Simulation summary

Nb₂Ni₂GeSi (P4mm), neutral Si_Ge defect, 24-site supercell by HSE06 → near-Fermi-level density of states (DOS, window half-width ≈ 0.4 eV) 0.557 states/eV per atom